DFT results

[r2SCAN+D4] α-zinc pyrovanadate (C2/c, no. 15): density = 4.02 g/cm³, energy above competing phases = -9 meV/atom
[r2SCAN meta-GGA] trigonal Ba4Ta2O9 (P-3c1, no. 165): electronic permittivity = 3.80, lowest optical vibration at Γ = 38 cm⁻¹, highest vibration at Γ, with the longitudinal shift = 744 cm⁻¹
[HSE06 hybrid DFT] La2Zr2O7 (Fd-3m): computed band gap = 5.65 eV
[r2SCAN meta-GGA] tetragonal Ta2Ru (I4/mmm, no. 139), (105) facet: work function = 4.05 eV
[ensemble Monte Carlo (on r2SCAN's valleys corrected by HSE06)] monoclinic MgZn2Se3 (Cc, no. 9): fall of the electrons' velocity between the field of its maximum and twice that field = 34 %, maximum drift velocity of electrons = 1.82 10⁷ cm/s, field at which electrons reach 90% of their maximum velocity = 34 kV/cm, electron mobility along the field by Monte Carlo = 610 cm²/(V s), field at the electrons' peak velocity = 44 kV/cm, mean energy of electrons at 100 kV/cm = 0.974 eV
[r2SCAN meta-GGA] orthorhombic Pd2Te (Pnma, no. 62), (010) facet: work function = 4.67 eV
[r2SCAN meta-GGA] Ac3Pt8Au (R3m): volume = 20.3 Å³ per atom
[r2SCAN+D4] TiTe3 (P21/m): volume = 27.5 Å³ per atom
[HSE06 hybrid DFT] BiGaO3 (Pcca): computed least direct gap = 3.17 eV, computed band gap with spin-orbit coupling = 2.90 eV
[HSE06 hybrid DFT] triclinic SnV3O8 (P1, no. 1): free path beyond which half of the heat is carried at 300 K by the Boltzmann equation in HSE06 = 44.5 nm, share of the heat-carrying phonons' scattering that is by four-phonon collisions at 300 K by the Boltzmann equation in HSE06 = 2.5 %
[r2SCAN meta-GGA] hexagonal Ti4AlCO2 (P63/mmc, no. 194): volume = 11.5 Å³ per atom
[AMSET, without screening, in r2SCAN with spin-orbit coupling] tetragonal HgBeTe2 (I-42d, no. 122), temperature: 600, carriers: electrons, doping: 19: Seebeck coefficient with 10¹⁹ electrons per cm³ at 600 K by AMSET = -409 μV/K